Computed values

formula  space group  functional  result
monoclinic NaCaTiTaO₆  Pc  HSE06  calculated smallest valence-to-conduction band separation at the same k-point 4.11 eV; calculated Eg (with SOC) 4.04 eV; calculated Eg^dir (with SOC) 4.07 eV
trigonal Lu₂CAt₂  P-3m1  HSE06  calculated smallest valence-to-conduction band separation at the same k-point 1.74 eV; calculated Eg (with SOC) 0.00 eV
monoclinic NaCoMnCl₆  C2/c  HSE06  calculated smallest valence-to-conduction band separation at the same k-point 1.85 eV
monoclinic PtN₂Se₂  C2/m  HSE06  calculated smallest valence-to-conduction band separation at the same k-point 2.25 eV; calculated Eg (with SOC) 1.81 eV; calculated Eg^dir (with SOC) 2.13 eV
C8H18N4O3  C2/c  HSE06  calculated smallest valence-to-conduction band separation at the same k-point 6.43 eV; calculated Eg (with SOC) 6.26 eV
triclinic C₂₆H₁₈N₄  P-1  HSE06  calculated smallest valence-to-conduction band separation at the same k-point 1.13 eV; calculated Eg (with SOC) 1.13 eV
monoclinic Y₂CrO₆  C2/c  HSE06  calculated smallest valence-to-conduction band separation at the same k-point 3.14 eV; calculated Eg (with SOC) 3.14 eV
TlSb(CO3)2  C2/c  r2SCAN+rVV10  calculated smallest valence-to-conduction band separation at the same k-point 3.65 eV; calculated Eg (with SOC) 3.37 eV
RbYbSiS4  P212121  r2SCAN+rVV10  calculated smallest valence-to-conduction band separation at the same k-point 0.24 eV; calculated Eg (with SOC) 0.24 eV
Ba3Ca3As2P4  P-62m  HSE06  calculated smallest valence-to-conduction band separation at the same k-point 1.09 eV; calculated Eg (with SOC) 0.69 eV
tetragonal AcMnO₄  I4₁/amd  r2SCAN+U  calculated smallest valence-to-conduction band separation at the same k-point 1.76 eV; calculated Eg (with SOC) 1.64 eV
monoclinic Nb₃I₇Br  Cm  HSE06  calculated smallest valence-to-conduction band separation at the same k-point 1.00 eV